Simulation summary

| compound | system | method | remark | result |
|---|---|---|---|---|
| unsupported 5-cation-layer Hf0.5Zr0.5O2 (111) slab cleaved from the centrosymmetric orthorhombic Pbcn phase | Miller indices for a 4.9 × 5.7 × 5.2 Å cell, alternating Hf and Zr planes, relaxed in-plane lattice, areas of the as-cut cell, unpassivated | one-shot HSE06 on r2SCAN+rVV10 orbitals and geometries | not checked against measurements; the film left that phase as it relaxed, and what it became depends on the search | surface excess energy per unit area relative to the parent crystal, averaged over both sides 0.831 J/m²; energy above the bulk monoclinic (P21/c) polymorph 333.1 meV per cation |
| Pbcn TiO2 (001) slab model (α-PbO2 prototype, 2 cation layers, no substrate) | Miller indices referred to a 4.5 × 5.5 × 4.9 Å cell, clean surface | LDA on r2SCAN+rVV10 geometries | not checked against measurements; the film left that phase as it relaxed, and what it became depends on the search | surface excess energy per unit area relative to the parent crystal, averaged over both sides 1.054 J/m² |